PET-OMAD-S (machine-learned potential) run on HfZrCN (space group Cm), uniaxial strain ε = +1.6% along [100] finished: volume = 12.1 Å³/atom